Computed values

TM predicts that BaCrS$_{2}$ (barium chromium sulfide) (space group P4/nmm) ((001) plane strained biaxially by -1.5%) has a density of states N(E) averaged over approximately E$_{F}$ ± 0.2 eV of 0.135 states/eV per atom, a spin polarisation in the vicinity of the Fermi level of 69.30 %, a largest single-site spin moment (m$_{max}$) of 3.485 Bohr magnetons, an energy relative to the unstrained structure of 5.718 meV per atom and an average in-plane stress (tensile positive) of -2.569 GPa.

HSE12s predicts that TaSn$_{2}$S$_{6}$ (tantalum tin sulfide) (space group R-3) has a density of states N(E) averaged over approximately E$_{F}$ ± 0.2 eV of 0.194 states/eV per atom.

DFT (LDA) gives Ca2Hg3Cu2 (space group C2/m) a density of states N(E) averaged over approximately E$_{F}$ ± 0.2 eV of 0.455 states/eV per atom.

DFT (PBEsol) gives beta-MoGe2 (space group I4/mmm) (-2.4% biaxial strain in the (100) plane) a density of states N(E) averaged over approximately E$_{F}$ ± 0.2 eV of 0.208 states/eV per atom, a mean carrier speed at the Fermi energy of 4.014 10⁵ m/s, an energy relative to the unstrained structure of 22.22 meV per atom and an average in-plane stress (tensile positive) of -10.22 GPa.

DFT (r2SCAN) gives intermetallic Fe$_{2}$MnNi$_{4}$ (space group Imm2) (remark: doubtful: it relaxed to a cell whose proportions differ from the given one's by over 8%) a density of states N(E) averaged over approximately E$_{F}$ ± 0.2 eV of 0.771 states/eV per atom, a spin polarisation in the vicinity of the Fermi level of -59.78 % and a largest single-site spin moment (m$_{max}$) of 3.513 Bohr magnetons.

PBEsol+SOC predicts that intermetallic WNi$_{3}$ (space group P4/mmm) has a density of states N(E) averaged over approximately E$_{F}$ ± 0.2 eV of 1.395 states/eV per atom.

DFT (LDA) gives intermetallic IrNi$_{6}$Ag (space group P4/mmm) a density of states N(E) averaged over approximately E$_{F}$ ± 0.2 eV of 1.806 states/eV per atom, a spin polarisation in the vicinity of the Fermi level of -17.52 % and a largest single-site spin moment (m$_{max}$) of 0.346 Bohr magnetons.

AM05 gives intermetallic Pd$_{5}$AuBi$_{4}$ (space group Immm) (strained +1.5% in shear between [010] and [001]) a density of states N(E) averaged over approximately E$_{F}$ ± 0.2 eV of 0.459 states/eV per atom.

SCAN gives BaYCu2Ga2 (space group P-3m1) a density of states N(E) averaged over approximately E$_{F}$ ± 0.2 eV of 0.618 states/eV per atom.

DFT (LDA) predicts that intermetallic ScRuZn$_{5}$ (space group P4/mmm) ((001) plane strained biaxially by +1.2%) has a density of states N(E) averaged over approximately E$_{F}$ ± 0.2 eV of 0.617 states/eV per atom.

hybrid DFT (HSE06) gives YRhP (space group I41md) a density of states N(E) averaged over approximately E$_{F}$ ± 0.2 eV of 0.340 states/eV per atom.

r2SCAN+rVV10 predicts that SnTiMoSe$_{6}$ (tin titanium molybdenum selenide) (space group P3m1) (in the unit cell of SnZrMoSe$_{6}$) (remark: doubtful) has a density of states N(E) averaged over approximately E$_{F}$ ± 0.2 eV of 0.281 states/eV per atom, a spin polarisation in the vicinity of the Fermi level of -22.75 % and a largest single-site spin moment (m$_{max}$) of 0.125 Bohr magnetons.

WC predicts that WGaP (tungsten gallium phosphide) (space group C2) (+4.5% (001) biaxial strain, out-of-plane dimension fixed) has a density of states N(E) averaged over approximately E$_{F}$ ± 0.2 eV of 0.329 states/eV per atom.

WC predicts that intermetallic Ta$_{2}$Rh$_{3}$ (space group I4/mmm) has a density of states N(E) averaged over approximately E$_{F}$ ± 0.2 eV of 0.644 states/eV per atom.

MS-B86bl predicts that NbWMoS$_{6}$ (niobium tungsten molybdenum sulfide) (space group P3m1) (under uniaxial strain of +1.5% in the [11-20] direction) has a density of states N(E) averaged over approximately E$_{F}$ ± 0.2 eV of 0.290 states/eV per atom.

DFT (LDA) gives intermetallic NiRhPdGa (space group F-43m) ((001) plane strained biaxially by +1%) a density of states N(E) averaged over approximately E$_{F}$ ± 0.2 eV of 1.201 states/eV per atom, a mean carrier speed at the Fermi energy of 1.637 10⁵ m/s, a spin polarisation in the vicinity of the Fermi level of -48.62 %, a largest single-site spin moment (m$_{max}$) of 0.453 Bohr magnetons, an energy relative to the unstrained structure of 0.822 meV per atom and an average in-plane stress (tensile positive) of 1.131 GPa.